ordered InGa0.5Al0.5O3 [Cm, monoclinic], sheared by +6.75% between the [100] and [010] axes / optB88-vdW / average electron effective mass 0.19 m0
YTlO3 [R32, rhombohedral] / AM05 / average electron effective mass 0.26 m0
BaPbHf2O6 [P4/mmm, tetragonal] / DFT-PBE (remark: doubtful) / average electron effective mass 0.84 m0
ordered ZnIn0.5Ga1.5O4 [R-3m, rhombohedral], at the lattice parameters of Zn2InAl3O8 / SCAN / average electron effective mass 0.26 m0
GeSn2N4 [Pm, monoclinic] / DFT-PBE (remark: doubtful: the gap is so narrow that the bands may be inverted) / average electron effective mass 0.12 m0
ordered Sn0.25Ge0.25Si0.5O2 [P2/m, monoclinic], under biaxial strain of +1.5% in the (001) plane / DFT-PBEsol / average electron effective mass 0.28 m0
ordered Ba0.5Sr0.5Hf0.5Zr0.5O3 [Pmmm, orthorhombic], +1% uniaxial strain parallel to [001] / DFT (LDA) / average electron effective mass 0.47 m0
GeHf2O6 [C222, orthorhombic] / DFT-PBE / average electron effective mass 0.63 m0
ordered Mg0.5Zn0.5ZrO3 [Cm, monoclinic] / DFT-PBEsol (remark: doubtful) / average electron effective mass 0.86 m0
Sr3AlNbO7 [I4mm] / rSCAN / average electron effective mass 0.42 m0
Rb2Cr2O7 (rubidium dichromate) [C2/c, monoclinic], +1.5% uniaxial strain parallel to [010] / DFT (LDA) (remark: doubtful) / average electron effective mass 6.12 m0
ZrSi2O6 [C222, orthorhombic], at 1.5 GPa / DFT (LDA) / average electron effective mass 0.57 m0